| Compound | Symmetry | System | Theory | Theoretical band gap E_g [eV] |
|---|---|---|---|---|
| intermetallic CaAuAl | P4/nmm | (100) surface, d_slab = 15.0 Å | HSE | 0.00 |
| intermetallic Rh2CoAl3 | P4/mmm | - | HISS | 0.00 |
| intermetallic Zr2AuAg | I4/mmm | (100) surface, d_slab = 10.6 Å | HISS | 0.00 |
| intermetallic Ba2AuCu | - | slab cut parallel to the (11-20) plane, about 9 Å thick, with platinum in place of the outermost gold | HSE | 0.00 |